Calculated properties

With TASK, we obtain for a single As vacancy near where HfO2 meets the Ga-terminated (001) face of GaAs (4.7 Å deep in GaAs, measured from interface 1 (upper cation-terminated (001) face of GaAs against HfO2), 4 Ga neighbours) (remark: one site in one model; shallow levels aren't counted; the defect moves or rebonds away from this site) a preferred charge state in the p-type limit (Fermi level at the GaAs VBM) of 1 e and an equilibrium charge state with E_F at the conduction band edge of GaAs of -3 e.
With r2SCAN+rVV10, we obtain for the etch step (*CH2)Si(CH3)3 + H2O(g) → *CH3 + Si(CH3)3(OH)(g) (H2O breaking the last Si-C back bond) on SiO2(101) surface in the α-cristobalite phase with a silanol number of 4.9 OH/nm² (single silanols) (1.63 nm² supercell) (remark: not checked against measurements) an initial-state adsorption energy E_ad (negative for binding) of -0.68 eV, a reaction energy from separated reactants to separated products of -0.80 eV, a final-state energy relative to the separated reactants (products still adsorbed) of -1.46 eV and an energy required to desorb the volatile reaction product of 0.66 eV.
With HSE06 on r2SCAN geometries, we obtain for a Ga atom (bonded to 4 O; 2.54 Å from the defect) at an O vacancy with one H 2.4 Å away (charge -1; as H on metal; the missing O was bonded to 4 Zn; the metals nearest to the vacant site are Zn at 1.6 Å, Zn at 1.6 Å, Zn at 1.8 Å, Zn at 2.3 Å and Zn at 3.2 Å) in amorphous gallium zinc oxide with an atomic Ga:Zn ratio of 1:5 (remark: such values missed their lab check; a learned potential made the glass; the structure isn't a minimum in HSE06; it may ionize in a larger cell; metals trap two of the electrons, and in HSE06 such forms are almost never as stable as charge +1) a quadrupole interaction constant C_Q of the ⁷¹Ga nucleus of -15.1 MHz.
Calculations on CoReB (Pnma) with r2SCAN (remark: not checked against measurements; the lattice has imaginary phonons at 295 K in one or more functionals) yield an open-sheet share of the Fermi surface area of 38 %, a closed electron pockets, proportion of FS area of 49 % and a S_h,closed/S_FS (area ratio, closed hole pockets to total Fermi surface) of 13 %.
Calculations on the reaction Bi (adatom) + P (top layer) → Bi (top layer) + P (adatom) (incorporation of an adatom) on clean GaP(110) (1.25 nm² cell) with r2SCAN+rVV10 yield a mean adatom–host bond distance for bismuth of 2.88 Å and an average bond length between Bi in the topmost layer and the host atoms of 2.82 Å.
With rev-vdW-DF2, we obtain for SiCl4 adsorbed on a silicon-terminated NbSi2(10-12) slab precovered with 6.5 bromine atoms per nm² (1.53 nm² surface supercell) (remark: this method missed its lab check on clean surfaces; the surface itself rearranges) a surface binding energy of the adsorbate, E_b (negative if bound) of -0.35 eV and a shift in adsorption energy vs. the clean surface (positive if weaker) of 0.05 eV.
Calculations on C on Si's site next to vanadium (V, which isn't a vacancy) on Si's site in 4H-SiC (P63mc) (4H polytype, charge -1, spin 1, on the quasi-cubic site of Si and the quasi-cubic site of Si, about C1 symmetry, nucleus: Si with 4 C at 1.83 to 1.90 Å, 3.13 Å from the atom with the most spin) with DD-PBE0 on HSE06 geometries (remark: the isotropic part lacks core polarization) yield a ²⁹Si isotropic hyperfine coupling constant of -21.4 MHz and an anisotropic part b of the silicon-29 hyperfine interaction (where A∥ = a + 2b) of -0.91 MHz.
With RPBE, we obtain for a regular near-interface Si-N bond for nitrided SiO2 on polar-face 4H-SiC (0.3 Å into the amorphous SiO2 from interface 1, the Si face, (0001), of 4H-SiC against nitrided SiO2, total charge 0, reaction: among the atoms of Si-N + HCl, a step that breaks Si-C and Cl-H and forms Si-Cl, Si-C and N-H) (remark: one path at one site in one model; not checked against measurements) a ΔE_FS vs. neutral site + HCl(g) of 1.35 eV.
Calculations on a substitutional nickel impurity (Ni_Si) in diamond cubic Si (q = -1, 1 unpaired spin, defect density 1e20 cm⁻³, without phonon-carrier scattering) with r2SCAN + T-matrix and Boltzmann transport (remark: this method missed its lab check on dopants that give free carriers; leaves out scattering by the defect's spin or reorientation; rough, as its electronic state depends on the k-points; sensitive to a small gap between the defect's levels) yield a relative lowering of the 300 K lattice thermal conductivity of 73 % and an added lattice thermal resistivity Δ(1/κ_L) at room temperature of 16 m K/kW.
Calculations on nitrogen on the oxygen site complexed with zinc on the indium site (N_O–Zn_In) in bixbyite In2O3 (charge +3, spin 1/2, on the In site with 6 O at a mean 2.19 Å, about C1 symmetry, nucleus: In with 5 O at 2.07 to 2.17 Å, 3.69 Å from the atom with the most spin) with DD-PBE0 on HSE06 geometries (remark: the sign means little, as η is near 1) yield a NQCC of ¹¹⁵In of -192 MHz.
With r2SCAN+rVV10, we obtain for strontium on the zinc site (Sr_Zn) in ZnTe (F-43m) a Q_Bader(Sr), q = 0 of 1.40 e.
Calculations on an O atom (bonded to 2 Ga and 1 Zn; 3.03 Å from the defect) at an O vacancy (charge +2; the missing O was bonded to 2 Ga and 1 Zn; nearest metals Zn at 1.8 Å, Ga at 2.1 Å, Ga at 2.6 Å, Zn at 3.0 Å and Ga at 3.3 Å) in amorphous gallium zinc oxide with an atomic Ga:Zn ratio of 2:1 with r2SCAN (remark: not checked against measurements; a learned potential made the glass; without the cell's charged background, about 0.2 eV higher per unit of positive charge; with the core hole its sign may differ) yield an initial-state contribution to the O 1s binding energy shift from the average over O atoms in the defect-free film of -0.08 eV and an initial-state chemical shift of the O 1s XPS binding energy from the same atom's defect-free value of 0.04 eV.
Calculations on an ordered monolayer of the thiol C6H5F9S (R-SH → RS* + ½ H2, R = 1H,1H,2H,2H-perfluorohexyl) on pristine (100) facet of Cu (surface density 2.63 molecules per nm², 1 in each cell) with r2SCAN+rVV10 on rev-vdW-DF2 geometries (remark: not checked against measurements; without the metal adatoms that real thiolates bind) yield an energy change per molecule on reaction of the gas with the uncoated surface (negative if energy is released) of -2.29 eV.
Calculations on an adlayer of MoCp on Si-terminated Mo5Si3(110) (1.68 nm² cell) with rev-vdW-DF2 (remark: not checked against measurements; at best metastable in rev-vdW-DF2; a forced packing, past saturation) yield an average formation energy per adsorbate at a coverage of 5.4 nm⁻², relative to bulk Mo and gas-phase CH4 and H2 of 5.77 eV.
With r2SCAN+rVV10, we obtain for polar orthorhombic (Pca21) HfO2 with Ca on 6.25% of the cation sites and compensating vacancies on 3.12% of the O sites (clamped to the polar phase's (001) plane at +2% biaxial strain, in its own lowest orientation, one quasi-random Hf30Ca2O62 cell) an ECN of Ca of 5.9, a mean bond distance of Ca to its bonded neighbours of 2.318 Å, an ECN of Hf of 6.5, a mean bond distance of Hf to its bonded neighbours of 2.130 Å, an ECN of O of 3.3 and a mean bond distance of O to its bonded neighbours of 2.135 Å.
With RPBE ΔSCF on r2SCAN+rVV10 geometries, we obtain for a C atom (bonded to 3 H and N; one of 4 alike) of intact adsorbed Hf(NEtMe)4 on pristine ruthenium (0001) substrate (coverage 0.63 × 10¹⁴ cm⁻²) (remark: not checked against measurements) a core-level C 1s binding-energy shift (relative to C bonded to 3 H and N in gaseous Hf(NEtMe)4, a mean over 4 such atoms, after adding the adsorbate-free surface's work function) of -0.51 eV.